First-principles data

Task: estimate the r2SCAN result for a (110) slab of orthorhombic CeRhZn2 intermetallic (No. 63).
Answer: surface energy 1.35 J/m²

Task: estimate the r2SCAN result for a (10-12) slab of NiAs-type manganese antimonide.
Answer: surface energy 0.70 J/m²

Q: What does r2SCAN give for a (021) slab of orthorhombic Ca2AuZn5 intermetallic (No. 63)?
A: The surface energy is 0.92 J/m².

Task: estimate the r2SCAN+U+rVV10 result for a (01-1) slab of triclinic lithium nickel oxide (Li3Ni5O10) (No. 1).
Answer: surface energy 0.83 J/m²